DFT results

amorphous SiO2 surface model (OH coverage = 4.1 nm⁻²), band of the Si-C stretch of C bonded to two C and Si (mixed with the C-C stretch of CH bonded to two C; bend of CH bonded to two C; one mode per cell) at the reacting site after the step O-H* + SiPh(OMe)3 → O-SiPh(OMe)2* + MeOH, 1.5 nm² supercell; rev-vdW-DF2 (remark: one small patch, and a learned potential made the glass; the product may have lower forms); d_avg of the bonds involved in the stretching mode: 1.842 Å
clean Mo(110), band of the Mo-O stretch of O bonded to C and three Mo (mixed with the skeletal bend at Mo bonded to 10 Mo and O; the lower in wavenumber of 2 such; one mode per cell) at the reacting site before the step OMe* + H* → MeOH (earlier: MeOH dissociates at a bond to H), 1.1 nm² supercell; rev-vdW-DF2; d_avg of the bonds involved in the stretching mode: 2.223 Å
Ge(100)-(2×1), with one SH and one H on each dimer, and every SH on the same side of the row, band of the antisymmetric Hf-N stretch of N bonded to two C and Hf (mixed with the rock of CH3 bonded to N; symmetric N-C stretch of CH3 bonded to N; one mode per cell) at the reacting site after the step S-H* + Hf(NMe2)4 → S-Hf(NMe2)3* + HNMe2, 1.3 nm² cell; r2SCAN+rVV10 (remark: the product may have lower forms); d_avg of the bonds involved in the stretching mode: 2.011 Å; Cartesian harmonic force constant k coupling the two atoms along their bond: 19.8 eV/Å²; proportion of the band due to the named motion: 47 %
bare Ru(0001), band of the W-C stretch of C bonded to O and W (2 modes per cell) at the reacting site after the step W(CO)6 → W(CO)5* + CO*, 1.0 nm² cell; rev-vdW-DF2 (remark: the product may have lower forms); d_avg of the bonds involved in the stretching mode: 2.059 Å
Ir(111) with 0.25 ML of O in fcc hollows, (2×2), band of the symmetric C-H stretch of CH2 bonded to C and Ir (one mode per cell) at the reacting site after the step Ru(EtCp)2 → C14H17Ru* + H* (Ru(EtCp)2 dissociates at a C-H bond of an ethyl's CH3), 1.0 nm² supercell; DFT (PBEsol) (remark: the product may have lower forms); d_avg of the bonds involved in the stretching mode: 1.105 Å
bare monoclinic HfO2 (-111) slab, band of the Hf-F stretch of F bonded to Hf and Mo (mixed with the Mo-F stretch of F bonded to Hf and Mo; the 2nd highest in wavenumber of 3 such; one mode per cell) at the reacting site after the step MoF6 → MoF5* + F*, 1.3 nm² supercell; rev-vdW-DF2 (remark: other bonds also changed, which the equation doesn't show; the product may have lower forms); d_avg of the bonds involved in the stretching mode: 2.127 Å
bare Si(001)-2×1, band of the antisymmetric Si-Cl stretch of Cl bonded to Si (2 modes per cell) at the reacting site after the step SiHCl3(g) → SiCl3* + H* (at the two atoms of one dimer (bare Si and bare Ge)), 2.4 nm² supercell; DFT (PBEsol) (remark: the product may have lower forms); d_avg of the bonds involved in the stretching mode: 2.053 Å
hydroxyl-terminated α-Al2O3(0001) (15.3 μ-OH/nm²), band of the O-H stretch of OH bonded to two Al (2 modes per cell) at the reacting site after the step O-H* + O-SiMe2(NMe2)* → (O)2SiMe2* + HNMe2 (earlier: SiMe2(NMe2)2 binds at O-H and loses NMe2 as HNMe2), 1.4 nm² supercell; rev-vdW-DF2 (remark: the product may have lower forms); d_avg of the bonds involved in the stretching mode: 0.968 Å